Calculated properties

[PBE+D3(BJ)] TaWAs2Cl2 (space group P-6m2), external pressure of 6 GPa: (V − V0)/V0 = -7.713 %